Task: estimate the B2GP-PLYP-D3(BJ)//ωB97X-D3(BJ) result for the gas-phase dissociative ionization e⁻ + Ge(OH)(hfac) → Ge(hfac) + OH⁺ + 2 e⁻ (hfac: hexafluoroacetylacetonato) (remark: not checked against measurements).
Answer: thermochemical threshold at 0 K 16.78 eV

Task: estimate the CCSD(T)//ωB97X-D3(BJ) result for the gas-phase dissociative electron attachment e⁻ + TeO2(OH) → TeO2⁻ + OH (remark: not checked against measurements).
Answer: thermochemical threshold at 0 K -0.72 eV

Q: What does r2SCAN-D4//ωB97X-D3(BJ) give for ion-pair production in the gas phase (e + Pd(PF3)2 → Pd(PF3)⁺ + PF3⁻ + e) (remark: not checked against measurements)?
A: The thermochemical threshold at 0 K is 10.18 eV.

Q: What does PBE0-D3(BJ)//ωB97X-D3(BJ) give for the gas-phase dissociative ionization e⁻ + SnCl(NMe2)2 → SnCl(NMe2)⁺ + NMe2 + 2 e⁻ (remark: not checked against measurements; a structure keeps a stray imaginary mode)?
A: The thermochemical threshold at 0 K is 8.45 eV.

Task: estimate the PBE0-D3(BJ)//ωB97X-D3(BJ) result for electron-impact dissociative attachment of VH4 gas forming VH3 and H⁻ (remark: not checked against measurements).
Answer: thermochemical threshold at 0 K 0.98 eV

Q: What does PBE0-D3(BJ)//ωB97X-D3(BJ) give for the gas-phase ion-pair formation e⁻ + EtCOMe → CH3CH2CO⁺ + CH3⁻ + e⁻ (parent molecule: 2-butanone) (remark: not checked against measurements)?
A: The thermochemical threshold at 0 K is 10.43 eV.

Q: What does CCSD(T)//ωB97X-D3(BJ) give for dissociative ionization of gaseous MnOBr2 into MnOBr + Br⁺ + 2 e⁻ by electron impact (remark: not checked against measurements; some of this molecule's thresholds have a large triples correction; spin-contaminated)?
A: The thermochemical threshold at 0 K is 14.03 eV.

Task: estimate the r2SCAN-D4//ωB97X-D3(BJ) result for the gas-phase dissociative electron attachment e⁻ + MoCl4(NEtMe) → MoCl3(NEtMe)⁻ + Cl (remark: not checked against measurements).
Answer: thermochemical threshold at 0 K 0.63 eV

Q: What does PBE0-D3(BJ)//ωB97X-D3(BJ) give for the gas-phase dissociative electron attachment e⁻ + Ru(chd) → Ru⁻ + chd (chd: 1,3-cyclohexadiene) (remark: not checked against measurements; an atom's spin-orbit lowering may be too small)?
A: The thermochemical threshold at 0 K is 1.47 eV.

Task: estimate the B2GP-PLYP-D3(BJ)//ωB97X-D3(BJ) result for the gas-phase dissociative electron attachment e⁻ + Ni(dmap)2 → Ni(dmap)⁻ + dmap (dmap: 1-dimethylamino-2-propoxo) (remark: not checked against measurements; the double hybrid and the other functionals disagree; a ground state's spin is unsure; an electronic state is unsure).
Answer: thermochemical threshold at 0 K 4.86 eV

Q: What does PBE0-D3(BJ)//ωB97X-D3(BJ) give for the gas-phase dissociative electron attachment e⁻ + SiF3(NEt2) → SiF2(NEt2) + F⁻ (remark: not checked against measurements)?
A: The thermochemical threshold at 0 K is 3.50 eV.

Q: What does PBE0-D3(BJ)//ωB97X-D3(BJ) give for the gas-phase dissociative electron attachment e⁻ + Ru(CO)2(PMe3) → Ru(CO)(PMe3)⁻ + CO (remark: not checked against measurements)?
A: The thermochemical threshold at 0 K is 1.51 eV.

Q: What does r2SCAN-D4//ωB97X-D3(BJ) give for the gas-phase dissociative electron attachment e⁻ + AlH(tBu) → Al(tBu) + H⁻ (remark: not checked against measurements)?
A: The thermochemical threshold at 0 K is 1.56 eV.

Q: What does CCSD(T)//ωB97X-D3(BJ) give for TeH⁺ formation from gas-phase TeHCl (e⁻ + TeHCl → TeH⁺ + Cl + 2e⁻) (remark: not checked against measurements)?
A: The thermochemical threshold at 0 K is 11.44 eV.

Q: What does r2SCAN-D4//ωB97X-D3(BJ) give for the gas-phase ion-pair formation e⁻ + TiF4(NMe3) → TiF4⁻ + NMe3⁺ + e⁻ (remark: not checked against measurements)?
A: The thermochemical threshold at 0 K is 7.28 eV.

Task: estimate the ωB97M-V//ωB97X-D3(BJ) result for dissociative ionization of gaseous W(CO)4(N2) by electron impact to give W(CO)3(N2) + CO⁺ + 2 e⁻ (remark: not checked against measurements).
Answer: thermochemical threshold at 0 K 16.02 eV

Task: estimate the r2SCAN-D4//ωB97X-D3(BJ) result for the polar dissociation of an isolated MgF(NH2) molecule to Mg(NH2)⁺ and F⁻ by electron impact (remark: not checked against measurements).
Answer: thermochemical threshold at 0 K 9.85 eV

Q: What does CCSD(T)//ωB97X-D3(BJ) give for the gas-phase dissociative ionization e⁻ + IrMe3 → IrMe2⁺ + CH3 + 2 e⁻ (remark: not checked against measurements; includes a large, rough spin-orbit shift)?
A: The thermochemical threshold at 0 K is 10.65 eV.

Task: estimate the ωB97M-V//ωB97X-D3(BJ) result for dissociative ionization of gaseous Ir(SiH3)(CO)2 by electron impact to give Ir(SiH3)(CO) + CO⁺ + 2 e⁻ (remark: not checked against measurements).
Answer: thermochemical threshold at 0 K 16.17 eV

Task: estimate the B2GP-PLYP-D3(BJ)//ωB97X-D3(BJ) result for the gas-phase dissociative ionization e⁻ + SiHMe → SiMe + H⁺ + 2 e⁻ (remark: not checked against measurements).
Answer: thermochemical threshold at 0 K 16.70 eV

Q: What does CCSD(T)//ωB97X-D3(BJ) give for the polar dissociation of an isolated TeF2 molecule to TeF⁺ and F⁻ by electron impact (remark: not checked against measurements)?
A: The thermochemical threshold at 0 K is 9.48 eV.

Q: What does ωB97M-V//ωB97X-D3(BJ) give for the gas-phase ion-pair formation e⁻ + AlH2(OMe) → AlH(OMe)⁺ + H⁻ + e⁻ (remark: not checked against measurements)?
A: The thermochemical threshold at 0 K is 9.59 eV.

Q: What does PBE0-D3(BJ)//ωB97X-D3(BJ) give for the polar dissociation of an isolated SbFCl molecule to SbF⁺ and Cl⁻ by electron impact (remark: not checked against measurements)?
A: The thermochemical threshold at 0 K is 8.51 eV.

Task: estimate the PBE0-D3(BJ)//ωB97X-D3(BJ) result for the gas-phase dissociative electron attachment e⁻ + tBuNH2 → NHtBu⁻ + H (parent molecule: tert-butylamine) (remark: not checked against measurements).
Answer: thermochemical threshold at 0 K 3.50 eV